Calculated properties

optPBE-vdW predicts that a neutral Ni vacancy in Pd3NiS4 (P42/m) (32-atom cell, from the pure elements) (remark: doubtful: it includes the strain energy of another functional's geometry) has an E_f of 2.1 eV.

HSE06 predicts that a neutral Mo-on-Ir antisite (next to 12 Ir) in MoIr7 (Fm-3m) (32-atom simulation cell, Ir-rich chemical potentials) (remark: doubtful: it includes the strain energy of another functional's geometry) has an E_f of 0.0 eV.

optB88-vdW predicts that the neutral Ti vacancy in HfTiP (P31m) (vs. pure elements, 27 atoms/cell) (remark: doubtful: it includes the strain energy of another functional's geometry) has an E_f of 1.2 eV.

MACE-MPA-0 (machine-learned potential) predicts that the neutral S vacancy (site 1 of 3) in BeLa3CrS7 (P63) (vs. pure elements, 24 atoms/cell) (remark: not the ground state) has an E_f of 3.1 eV.

HSE06 gives the neutral Te vacancy (site 2 of 8) in W2TiMoTe8 (P3m1) (vs. pure elements, 36 atoms/cell) (remark: doubtful: it includes the strain energy of another functional's geometry) an E_f of 2.5 eV.

MS-PBEl predicts that the neutral Zr vacancy (site 2 of 2) in ZrSe2 (P63/mmc) (36-atom simulation cell, Se-rich chemical potentials) (remark: doubtful: it includes the strain energy of another functional's geometry) has an E_f of 0.7 eV.

LDA gives a neutral Nb-on-Zr antisite in ZrTiNbN3 (I4mm) (vs. pure elements, 30 atoms/cell) (remark: doubtful: it includes the strain energy of another functional's geometry) an E_f of 1.6 eV.

GGA-PBEsol predicts that the neutral As vacancy (next to 4 In) in In3GaPAs3 (P1) (vs. pure elements, 32 atoms/cell) has an E_f of 2.1 eV.